Calculated properties

Formula & Space group & Functional & Remark & Formation energy [eV per atom] \\
\hline
orthorhombic Ag4 Au1 In1 & Cmmm & HSE06 & doubtful: it includes the strain energy of another functional's geometry & -0.09 \\
rhombohedral S2 Te5 Zn7 & R3m & HSE06 & - & -0.66 \\
trigonal Al2 Mo1 Ti3 & P-3m1 & r2SCAN+rVV10 & - & -0.42 \\
tetragonal Ba1 Ge1 Ir1 Sn1 & P4/nmm & PET-MAD-S 1.6 (machine-learned potential) & - & -0.61 \\